According to r²SCAN, Y3AgGa3 (No. 12) has a smallest gallium–gallium separation d_min of 2.54 Å, a NN Ag–Ga separation of 2.59 Å and a NN Y–Ga separation of 3.04 Å.

At the r²SCAN level, Ta6MoFe (No. 139) shows a NN Ta–Fe separation of 2.74 Å, a NN Ta–Mo separation of 2.74 Å and a smallest tantalum–tantalum separation d_min of 2.85 Å.

According to r²SCAN, ScCu4ZnAl2 (No. 123) has a NN Cu–Al separation of 2.55 Å, a NN Cu–Zn separation of 2.55 Å and a NN Sc–Cu separation of 2.70 Å.

At the r²SCAN level, Ca2Au3 (No. 63) shows a smallest gold–gold separation d_min of 2.70 Å and a NN Ca–Au separation of 3.00 Å.

According to r²SCAN, NbVAl2 (No. 123) has a smallest aluminum–aluminum separation d_min of 2.75 Å and a NN Nb–V separation of 2.75 Å.

At the r²SCAN level, Ba4Au2In (No. 65) shows a NN Ba–Au separation of 3.52 Å and a NN Ba–In separation of 3.54 Å.

According to r²SCAN, AcRePO (P4/nmm) has a NN Re–P separation of 2.41 Å and a NN Ac–O separation of 2.43 Å.

At the r²SCAN level, Mg2Zr3Ag2 (No. 65) shows a NN Mg–Ag separation of 2.84 Å, a NN Zr–Ag separation of 3.00 Å and a smallest zirconium–zirconium separation d_min of 3.15 Å.

According to r²SCAN, La2Ag3AuZn4 (No. 115) has a NN Ag–Zn separation of 2.53 Å, a NN Au–Zn separation of 2.60 Å and a NN La–Ag separation of 3.38 Å.

According to r2SCAN+U, FeV(PO4)2(OH)2 (No. 2) has a NN H–O separation of 0.99 Å, a NN P–O separation of 1.51 Å, a NN V–O separation of 1.80 Å and a NN Fe–O separation of 1.97 Å.

At the r²SCAN level, MgNbCo2 (Fm-3m) shows a NN Mg–Co separation of 2.63 Å and a NN Nb–Co separation of 2.63 Å.

According to r²SCAN, La2Zn7Ga (P-4m2) has a smallest zinc–zinc separation d_min of 2.49 Å, a NN Zn–Ga separation of 2.56 Å and a NN La–Zn separation of 3.30 Å.